DFT results

CuMg2InSe4 (space group Cm) by r2SCAN + SOC (remark: The undoped crystal's own electrons and holes change the coefficient by 10 μV/K or more up to 10¹⁸ per cm³ at 300 K, up to 10¹⁹ at 600 K and up to 10²⁰ at 900 K, and the second set's often at heavier doping and lower temperature too. Those values, of which some even have their sign reversed, hang on the gap, and on giving electrons and holes the same relaxation time. r2SCAN usually makes a gap too narrow. HSE06 gives these bands a gap of 1.02 eV) -> intrinsic carrier concentration at 300 K 6.4e+16 cm⁻³, intrinsic carrier concentration at 600 K 2.3e+18 cm⁻³, intrinsic carrier concentration at 900 K 1e+19 cm⁻³
GdOCl (space group P4/nmm), at 300 K by r2SCAN meta-GGA -> median mean free path of heat-carrying phonons 10 nm, median group velocity of heat-carrying phonons 2.5 km/s, τ$_{median}$ of heat-conducting phonons 4.7 ps
NbOBr2 (space group C2) by r2SCAN+rVV10 and r2SCAN (remark: signs depend on the cell's orientation) -> piezo constant e14 0.03 C/m2, piezo constant e16 -0.02 C/m2, piezo constant e21 0.03 C/m2, piezo constant e22 -5.36 C/m2, piezo constant e23 0.12 C/m2, piezo constant e25 -0.02 C/m2
monoclinic copper diphosphide (CuP$_2$) (space group P2$_1$/c, no. 14), at 600 K by r2SCAN meta-GGA -> lattice heat conductivity 1.4 W/(m K), lattice contribution to thermal conductivity in the isotopically pure limit 1.4 W/(m K), lattice thermal conductivity at a crystallite size of 100 nm 1.1 W/(m K), thermal diffusivity due to phonons 0.54 mm²/s, C$_V$ 2.49 MJ/(m³ K), heat-capacity-weighted anharmonic linewidth-to-frequency ratio in percent 7.6